Computed values

| Formula | System | Functional | Remark | E_el(reactant complex) − E_el(separated reactants) [kJ mol⁻¹] | Transition-state electronic energy relative to separated reactants, Si-F bond making, Si-H scission and 3 H transfers [kJ mol⁻¹] | E_el(product complex) − E_el(separated reactants) [kJ mol⁻¹] |
|---|---|---|---|---|---|---|
| cleavage of the Si-H bond of Si(GeH3)3-H (a cluster model of SiGe) by HF with H3O⁺ in aqueous solution | explicit solvation by 3 extra waters, 1 molar etchant in preassociated form, direct channel, not via an adduct | ωB97M-V/SMD//B3LYP-D4 | this method missed its lab check | -25.5 | 52.8 | -68.7 |